DFT results

Q: What does r²SCAN give for rhombohedral MgZn2In2O6 (R3m) (+2% biaxial strain in the (11-20) plane)?
A: The lowest zone-centre optic mode frequency (negative when imaginary) is 55.62 cm⁻¹, the one-third of the trace of the high-frequency dielectric tensor is 4.104 and the direction-averaged n(0) is 2.026.

Q: What does r²SCAN give for Al4AsSb3 (I-42m)?
A: The V/N is 27.7 Å^3/atom.

Task: estimate the r²SCAN result for tetragonal Ga5P2AsSb2 (I-4m2) (on the lattice of In5P2AsSb2) (remark: without LO-TO splitting).
Answer: maximum zone-center phonon frequency (no LO-TO splitting) 274 cm⁻¹

Q: What does HSEsol give for tetragonal NbRh3Ga2 (P4/mmm) (remark: without LO-TO splitting)?
A: The maximum zone-center phonon frequency (no LO-TO splitting) is 255 cm⁻¹.

Task: estimate the PBEsol+DMFT result for tetragonal MoInO4 (I4_1md).
Answer: maximum PM-phase persistent d-shell moment 0.528 μB, max. d-shell μ_inst 1.649 μB and quasiparticle mass enhancement 1/Z 1.500

Task: estimate the GGA-PBEsol result for trigonal Ta2ZrCN2 (P3m1).
Answer: formation energy from the elements -1.16 eV atom⁻¹

Task: estimate the r²SCAN result for KHf2N3 (P-3m1).
Answer: hole conductivity effective mass (directional harmonic mean) 0.466 m0

Q: What does HSE give for orthorhombic CdSnO3 (Cmcm)?
A: The formation energy from the elements is -1.37 eV atom⁻¹.

Task: estimate the GGA-PBEsol result for tetragonal MgLi2SbS4 (I-42m) (remark: without LO-TO splitting).
Answer: maximum zone-center phonon frequency (no LO-TO splitting) 363 cm⁻¹

Q: What does PBEsol+D3(BJ) give for cubic InSnSb (F-43m) (remark: doubtful: the cell is unstable against strain in DFT)?
A: The elastic stiffness constant C11 is 39.19 GPa, the elastic stiffness constant C12 is 48.37 GPa and the elastic stiffness constant C44 is -18.40 GPa.

Q: What does r²SCAN give for monoclinic Ba2OBrI (C2/m)?
A: The lowest zone-centre optic mode frequency (negative when imaginary) is 30.93 cm⁻¹, the one-third of the trace of the high-frequency dielectric tensor is 3.043 and the direction-averaged n(0) is 1.744.

Task: estimate the HSE result for rhombohedral InGa4P2Sb3 (R3m) (on the lattice of InGa4P2As3) (remark: doubtful).
Answer: calculated band-gap energy 0.31 eV

Task: estimate the vdW-DF-cx result for tetragonal LaGe2TaO8 (I-4m2).
Answer: formation energy from the elements -2.39 eV atom⁻¹

Task: estimate the HSEsol result for tetragonal FePt2Ni (P4/mmm) (-0.75% uniaxial strain along [001]).
Answer: magnetic moment 1.41 μB per atom

Q: What does HSE give for rhombohedral Au2SnSb (R-3m) (-0.75% biaxial strain in the (11-20) plane)?
A: The calculated band-gap energy is 0.00 eV.

Task: estimate the r²SCAN result for trigonal BaSi2 (-1.5% biaxial strain in the (11-20) plane).
Answer: room-temperature resistivity 29.4 μΩ cm